Simulation summary

1. GdCoPbSi2 in #39, external pressure of 2.5 GPa: r²SCAN total magnetic moment per atom 1.39 Bohr magnetons per atom